First-principles data

Ge2W in I4/mmm by r2SCAN => resistivity from phonons at 300 K (in the basal plane) 33.13 μΩ cm, resistivity from phonons at 300 K (along c) 20.82 μΩ cm, electron-phonon coupling constant λ 0.203, electrons' mean free path at 300 K 15.33 nm
B20 NiSi in P213, -1% biaxial strain in the (001) plane by HSE06 => lowest optical phonon at the zone centre (negative if imaginary) 74.72 cm⁻¹
Hg2Zn4S5Se in R3m, -1% biaxial strain in the (0001) plane by PBEsol (remark: without LO-TO splitting) => top optical phonon 337 cm⁻¹
Hf3ZrCN3 in Pm-3m by PET-OMat-S (machine-learned potential) (remark: without LO-TO splitting) => top optical phonon 561 cm⁻¹
intermetallic TaNbRu4Pt2 in I4/mmm by HSE06 => elastic constant C33 456.0 GPa, elastic constant C44 245.1 GPa, Poisson's ratio (Hill average) 0.244, longitudinal speed of sound in a polycrystal 6.093 km/s, transverse speed of sound in a polycrystal 3.543 km/s, elastic Debye temperature 479.3 K
intermetallic Ti3ZnIn2 in P4/mmm by r2SCAN => density of states within about 0.4 eV of the Fermi level 0.857 states/eV per atom, highest zone-centre vibration of the computed cell 271.4 cm⁻¹
intermetallic Mg5Li in P-62m by r2SCAN => energy of formation -0.02 eV per atom
intermetallic TaW2Ti2 in I4/mmm by r²SCAN+SOC => volume 16.6 Å³ per atom
LaScSe3 in Pnma by PBEsol (remark: without LO-TO splitting) => top optical phonon 271 cm⁻¹
SnGe2C in R3m by LAK => calculated band gap 0.00 eV
mercury selenide HgSe in P3221, ε_[1-100] = -0.75%, uniaxial by HSE06 => calculated smallest direct gap 2.110 eV [observed: unstrained HgSe (F-43m): band gap = 0.0 eV (zero-gap material)]
antifluorite K2S by PET-OMAD-S (machine-learned potential) => mean lattice thermal conductivity at 300 K 3.550 W/(m K), mean lattice thermal conductivity at 300 K with a single isotope of each element 3.574 W/(m K)